Computed values

Within PBEsol+D3(BJ)-ATM, VPt (P4/mmm) (-2% uniaxial strain along [001]) is found to have an average DOS within approximately ±0.2 eV of the Fermi level of 0.675 states/eV per atom, an average vF of 4.570 10⁵ m/s, a strain energy per atom of 7.452 meV/atom and a stress along the uniaxial loading direction (positive for tension) of -8.299 GPa.

Within DFT-LDA, Mg3CdTe3S (R3m, rhombohedral) is found to have a directionally averaged hole effective mass (harmonic mean) of 0.368 m₀ and a ΔE_mix vs. P-43m Mg3CdTe4 and P-43m Mg3CdS4 of 29.20 meV/atom.

L10 PtPd (P4/mmm) was studied in TPSS, where its average DOS within approximately ±0.2 eV of the Fermi level equals 1.825 states/eV per atom, its average vF equals 3.356 10⁵ m/s and its energy per atom referenced to the CuPt-type structure equals 5.05 meV/atom.

TiNbTa4 (F-43m) (on the lattice of TiNbCr4) was studied in r²SCAN, where its average DOS within approximately ±0.2 eV of the Fermi level equals 0.817 states/eV per atom.

Within DFT-LDA, MgRhZn (I4mm, tetragonal) is found to have a mean atomic volume of 14.3 A^3/atom.

Within PET-OMAD-S (machine-learned potential), CsNaS (R-3m, rhombohedral) is found to have a lowest ω_opt(Γ) (< 0 if imaginary) of 45.11 cm⁻¹.

Y2NbVO8 (I-4m2, tetragonal) was studied in DFT-LDA, where its ΔEf equals -3.45 eV atom⁻¹.

Within HSE, YHf2Al6 (P6/mmm, hexagonal) is found to have an average DOS within approximately ±0.2 eV of the Fermi level of 0.275 states/eV per atom, a modulus of rigidity (Hill average) of 76.35 GPa, a VRH Young's modulus of 184.2 GPa, an elastic stiffness constant C11 of 204.3 GPa, an elastic stiffness constant C12 of 49.60 GPa and an elastic stiffness constant C13 of 67.77 GPa.

Ba2Pt2SnSbGe4 (Amm2, orthorhombic) was studied in WC (remark: doubtful: it includes the strain energy of another functional's geometry), where its ΔEf equals -0.69 eV atom⁻¹.

Within GFN1-xTB (tight binding), SnGe (R-3m) (-1% biaxial strain in the (0001) plane) is found to have a mean atomic volume of 28.3 A^3/atom.

Within GGA-PBEsol, CuAg (I41/amd, tetragonal) is found to have a ΔEf of 0.11 eV atom⁻¹.

Within GGA-PBEsol, Ta2Pb (I4/mmm, tetragonal) is found to have a ΔEf of 0.30 eV atom⁻¹.

Within AM05, TiCuZnAl (F-43m, cubic) is found to have a mean atomic volume of 13.9 A^3/atom.

Zr3N2S (P63/mmc, hexagonal) was studied in r²SCAN, where its electron-phonon resistivity at 300 K equals 48.6 μΩ-cm.

Within r²SCAN, TiIrZnAl (F-43m, cubic) (uniaxial [111] strain of -2%) is found to have a mean atomic volume of 14.2 A^3/atom.

In experiments on SiC (4H, P63mc), the thermal conductivity is 345 W/(m K) (single crystal, along c, 300 K, semi-insulating). In experiments on SiC (hexagonal α, P63mc), the thermal conductivity is 490 W/(m K) (single crystal, in the basal plane, 298 K). In experiments on SiC (phase not stated), the thermal conductivity is 5 W/(cm K). Within r²SCAN, 8H-SiC (P63mc, hexagonal) is found to have a lowest ω_opt(Γ) (< 0 if imaginary) of 115.2 cm⁻¹, a lattice thermal conductivity (κxx + κyy + κzz)/3 at 300 K of 350.2 W/m-K, a lattice thermal conductivity perpendicular to the c axis at 300 K of 393.8 W/m-K, a lattice thermal conductivity κL along c at 300 K of 263.1 W/m-K and an average lattice thermal conductivity of the isotopically pure crystal at 300 K of 396.5 W/m-K.